Compound & System & Method & Remark & top of the proposed energy profile, with the gas-phase reactant as the zero of energy [eV] \\
\hline
dissociation of adsorbed SiH₂Cl₂ into SiH₂Cl* and Cl* on Si-terminated TaSi₂(10-12) bearing 7.9 CH₃ per nm² & 1.53 nm² cell & r²SCAN+rVV10//rev-vdW-DF2 & the same calculation in rev-vdW-DF2 missed its lab check on clean surfaces' barriers; the layer has a lower arrangement that the search missed; the surface itself rearranges; the layer rearranges into a higher form than its reference, and a lower one may exist; the barrier may be far too high, as the top wasn't joined to the reactant; no saddle, as the path falls straight to the products; further bonds break past the saddle & 1.77 \\
reaction AlH3(N(CH3)3)* → AlH3* + N(CH3)3* on Al-terminated γ-TiAl(110) precovered with 3.7 N(CH3)2 per nm² & 1.37 nm² cell & RPBE//rev-vdW-DF2 & the barrier may be far too high, as the path may not begin at the reactant's lowest pose; the layer rearranges into a higher form than its reference, and a lower one may exist; the barrier may be far too high, as the top wasn't joined to the reactant; no saddle, as the path falls straight to the products & 0.50 \\